## rhodium interstitial in amorphous HfAl2O5, q = +2 e, Fermi level in mid-gap, arithmetic mean over the global-minimum sites of the cells
r²SCAN results
remark: not checked against measurements; a learned potential made the glass; the glass settled further in some cells
solution energy (against bulk Rh): 2.95 eV
solution energy (against a free Rh atom): -2.46 eV

## bare Cu2O(111) surface, Si atom (bonded to 3 C and Cl) of intact adsorbed SiMe3Cl, surface coverage 0.81 nm⁻²
r2SCAN ΔSCF on r2SCAN+rVV10 geometries results
remark: not checked against measurements; another termination may be more stable; the surface is metastable, as it has a lower form; includes a rearrangement of the slab; at best metastable, as a reacted form is lower; less sure, as electrons probably drifted into a level that the hole pulls down
core-level Si 2p3/2 binding-energy shift (relative to Si bonded to 3 C and Cl in gaseous SiMe3Cl): -0.01 eV
final-state (screening) part of the Si 2p3/2 shift (relative to Si bonded to 3 C and Cl in gaseous SiMe3Cl): -1.43 eV